Calculated properties

Crystal; Symmetry; System; Theory; Remark; Result
OH-terminated α-cristobalite SiO₂(101) bearing 4.9 single Si–OH groups per square nanometer; -; "C atom (in C4H12NOSi; bonded to 3 H and O) of the adsorbed product of the step O-SiMe2(NMe2)* + N2O → O-SiMe(NMe2)(OMe)* + N2 (earlier: SiMe2(NMe2)2 binds at O-H and loses NMe2 as HNMe2), coverage 0.61 × 10¹⁴ cm⁻²"; r2SCAN ΔSCF on r2SCAN+rVV10 geometries; "not checked against measurements; the product may have lower forms"; "C 1s binding energy shift relative to C bonded to 3 H and one Si in gas-phase SiMe2(NMe2)2 2.79 eV; C 1s XPS binding energy shift due to initial-state effects, relative to C attached to 3 H and Si in bis(dimethylamino)dimethylsilane (BDMADMS) vapor 2.99 eV; final-state effect on the carbon 1s binding energy shift measured from C with 3 H and one Si as bonded neighbours in Me2Si(NMe2)2 vapour -0.20 eV"
amorphous 5:1:6 indium-gallium-zinc oxide; -; "O atom (bonded to 2 In and 2 Zn; 3.01 Å from the defect) at interstitial H (charge -1; as a hydroxyl; nearest metals In at 2.2 Å, Zn at 2.4 Å, Zn at 2.5 Å, In at 2.5 Å and In at 2.9 Å)"; HSE06 on r2SCAN geometries; "such values missed their lab check; a learned potential made the glass; metals trap two of the electrons, and in HSE06 such forms are almost never as stable as charge +1; includes a lasting rearrangement of the glass"; C_Q (e²qQ/h) of ¹⁷O 2.22 MHz
zinc-blende GeSi; F-43m; interstitial P, with the pure elements as reservoirs; HSE06; "a lower state may be missing; not checked against measurements"; "midgap formation energy 3.54 eV; q minimizing the formation energy E_f(q) at EF = Eg/2 above the VBM 0.00 e; defect formation energy at the valence band maximum (q = +1) 3.13 eV; defect formation energy at the valence band maximum (q = 0) 3.54 eV; defect formation energy at the valence band maximum (q = -1) 4.22 eV"
the Σ89 (850)[001] symmetric tilt grain boundary in fcc Rh; -; -; RPBE; not checked against measurements; work of separation into two free surfaces 3.08 J m-2